BrPV (P63mc), free-standing 2D crystal, 1L
functional: PBE+D3(BJ)
cleaving energy: 0.68 J/m²

ordered W0.5Mo0.5SSe (Pm), free-standing 2D crystal, 2 ML
functional: LDA
electron affinity (EA): 4.29 eV

F4InTi (P-43m)
functional: PBEsol
volume per atom: 21.8 A^3/atom

cadmoselite (cadmium selenide), (10-10) surface plane, 18.7 Å thin film
functional: PBE+D4
ionisation energy: 5.66 eV
measured: CdSe (P63mc): ionisation energy 6.65 eV

InGa2Al2PAs4 (Cm)
functional: GFN1-xTB (tight binding)
volume per atom: 23.0 A^3/atom

ordered TaPtS3Te0.5Se0.5, free-standing 2D crystal
functional: r2SCAN
near-Fermi-level density of states (DOS, window half-width ≈ 0.4 eV): 0.416 states/eV per atom

Sc3AlN4 (C2/m), neutral N vacancy (next to 2 Al and 4 Sc), 48-atom cell, from the pure elements
functional: PBEsol
energy of formation: 3.25 eV

ordered Mg0.5Zn0.5SnO2 (Cmmm)
functional: r2SCAN+rVV10
remark: doubtful: it includes the strain energy of another functional's geometry
formation enthalpy: -1.36 eV atom⁻¹